r2SCAN with HSE06 band edges gives C in an interstitial position (C_i) in bixbyite Dy2O3 (remark: 4f levels left out) an acceptor ionization energy (0/−) of 3.68 eV, a (0/−) CTL below the CBM of 1.81 eV, a (−/2−) CTL above the VBM of 4.50 eV and a (−/2−) CTL below the CBM of 0.98 eV.

HSE06 predicts that H in an interstitial position (H_i) in silver phosphide (Ag3P11) [Cm] has a (+/−) CTL above the VBM of 0.76 eV and a (+/−) CTL below the CBM of 0.68 eV.

r2SCAN predicts that the Sn–Ga complex (Sn_Si–Ga_Si) in α-quartz O2Si [P3221] (remark: some electrons of Ga_Si–Sn_Si(-2) may be the host's own) has a (−/2−) CTL above the VBM of 6.19 eV.

HSE06 predicts that an O interstitial (O_i) in tetragonal perovskite HfO3Sr (remark: The perfect crystal gains by a distortion that a defect or a carrier set off in another calculation, so it is probably unstable at 0 K, and these numbers are for the undistorted form) has a (2+/+) CTL above the VBM of 0.39 eV, a (2+/+) CTL below the CBM of 5.34 eV, a (+/0) CTL above the VBM of 0.54 eV, a donor ionization energy (+/0) of 5.18 eV, a (0/2−) CTL above the VBM of 2.59 eV and a (0/2−) CTL below the CBM of 3.13 eV.

r2SCAN+rVV10 with HSE06 band edges predicts that a H-site vacancy (V_H) in α-ZrP (Zr(HPO4)2·H2O) (4e site (0.31, 0.72, 0.83)) (remark: further charges may be stable; The perfect crystal gains by a distortion that a defect or a carrier set off in another calculation, so it is probably unstable at 0 K, and these numbers are for the undistorted form) has an acceptor ionization energy (0/−) of 2.67 eV and a (0/−) CTL below the CBM of 4.17 eV.

r2SCAN with HSE06 band edges predicts that H in an interstitial position (H_i) in intermetallic Ca2Sn [Pnma] has an acceptor ionization energy (0/−) of 0.01 eV and a (0/−) CTL below the CBM of 0.38 eV.

r2SCAN predicts that the Y–Hf complex (Y_Al–Hf_Al) in wurtzite AlN has a (+/0) CTL above the VBM of 3.95 eV and an acceptor ionization energy (0/−) of 4.58 eV.

HSE06 predicts that Ho on the Hf site (Ho_Hf) in hafnium iodide (HfI4) [C2/c] (remark: further charges may be stable; 4f levels left out) has a (+/0) CTL above the VBM of 0.27 eV, a donor ionization energy (+/0) of 2.59 eV, an acceptor ionization energy (0/−) of 0.69 eV and a (0/−) CTL below the CBM of 2.17 eV.

r2SCAN+rVV10 with HSE06 band edges predicts that an Au-site vacancy (V_Au) in silver gold chloride (AgAuCl4) [C2/c] (remark: further charges may be stable) has a (+/0) CTL above the VBM of 0.39 eV, a donor ionization energy (+/0) of 1.38 eV, an acceptor ionization energy (0/−) of 1.12 eV and a (0/−) CTL below the CBM of 0.65 eV.

r2SCAN with HSE06 band edges predicts that a Li-site vacancy (V_Li) in lithium uranium oxide (Li4UO5) [I4/m] (remark: further charges may be stable) has an acceptor ionization energy (0/−) of 0.85 eV and a (0/−) CTL below the CBM of 3.19 eV.

r2SCAN with HSE06 band edges gives Ti on the Ta site (Ti_Ta) in lithium tantalum niobium oxide (Li8TaNb7O24) [R3] (remark: further charges may be stable) a (3+/2+) CTL above the VBM of 1.04 eV, a (3+/2+) CTL below the CBM of 3.99 eV and a (2+/−) CTL below the CBM of 3.79 eV.

HSE06 predicts that Cl on the Se site (Cl_Se) in delta-GaSe (2a position with (x, y, z) = (0, 0, 0.36)) has a (+/0) CTL above the VBM of 1.24 eV, a donor ionization energy (+/0) of 0.62 eV, an acceptor ionization energy (0/−) of 1.38 eV and a (0/−) CTL below the CBM of 0.48 eV.

r2SCAN with HSE06 band edges predicts that Nb on Hf's site in Sr6CaHf(BO3)6 [R-3] (remark: further charges may be stable) has a (+/0) CTL above the VBM of 3.43 eV, a donor ionization energy (+/0) of 3.03 eV, an acceptor ionization energy (0/−) of 4.33 eV, a (0/−) CTL below the CBM of 2.13 eV, a (−/2−) CTL above the VBM of 5.12 eV and a (−/2−) CTL below the CBM of 1.34 eV.

HSE06 predicts that Li on the Zn site (Li_Zn) in indium gallium zinc oxide (InGaZnO4) [P2/m] (ordered alloy phase) has a (+/0) CTL above the VBM of 0.19 eV, a donor ionization energy (+/0) of 2.79 eV, an acceptor ionization energy (0/−) of 0.60 eV and a (0/−) CTL below the CBM of 2.39 eV.

r2SCAN+rVV10 with HSE06 band edges predicts that C on the As site (C_As) in As2BK3 [C2/c] (remark: further charges may be stable) has an acceptor ionization energy (0/−) of 1.35 eV and a (0/−) CTL below the CBM of 0.75 eV.

r2SCAN with HSE06 band edges predicts that a P interstitial (P_i) in ordered GaAs0.75P0.25 [P-43m] has an acceptor ionization energy (0/−) of 0.84 eV and a (0/−) CTL below the CBM of 0.83 eV.